Formula  Space group  Functional  1D u$_{rms}$(Ca) at 0 K [angstrom]  1D u$_{rms}$(Te) at 0 K [angstrom]  1D u$_{rms}$(O) at 0 K [angstrom]
Ca$_2$TeO$_5$  C2/c  r2SCAN meta-GGA  0.047  0.028  0.057